DFT results

Within DFT-HSE06, Ba<sub>2</sub>F<sub>5</sub> in Ibam is found to have a DOS within ~0.4 eV of E<sub>F</sub> of 0.292 states/eV per atom, a modulus of rigidity (Hill average) of 26.05 GPa, an E<sub>Hill</sub> of 67.80 GPa and a Poisson's ratio (Voigt–Reuss–Hill average) of 0.302.
the (100) Zr<sub>4</sub>PtCu surface in I422 (6.6 Å film) was studied in DFT-PBEsol, where its DOS within ~0.2 eV of E<sub>F</sub> equals 1.094 states/eV per atom.
The Ge<sub>In</sub> defect in L12 Pt<sub>3</sub>In in Pm-3m (1 in 8) was studied in r2SCAN+SOC, where its substitution energy E<sub>sub</sub> equals 0.77 eV.
Within M05, In<sub>2</sub>AlGa<sub>5</sub>P<sub>6</sub>Sb<sub>2</sub> in Pm is found to have a calculated electronic band gap of 0.96 eV.
Experimentally, undoped S (Fddd) has a band gap of 2.6 eV (300 K). Within HSE06+D3(BJ), the Be<sub>S</sub> defect (site 1 of 2) in sulphur (S) in P3<sub>2</sub> (1 in 27) is found to have a calculated largest gap near E<sub>F</sub> of 2.705 eV and a calculated electronic gap between occupied and empty levels of 2.705 eV.
AgCuIn<sub>2</sub>TeS<sub>3</sub> in Cm was studied in N12, where its cell volume per atom equals 24.3 Å³ per atom.
W<sub>2</sub>C<sub>3</sub> in Imm2 was studied in DFT-r2SCAN, where its ρ equals 11.68 g/cm³, its average nearest-neighbour interatomic distance equals 1.916 Å, its a equals 2.892 Å, its length of lattice vector b equals 2.927 Å, its length of lattice vector c equals 13.56 Å and its mean C NN distance equals 1.762 Å.
The (110) surface plane of barium bismuth oxyborate (BaBiBO<sub>4</sub>) in C2/m (9.5 Å film) was studied in HSE03 (remark: doubtful: it includes the strain energy of another functional's geometry), where its surface formation energy equals 0.63 J m⁻².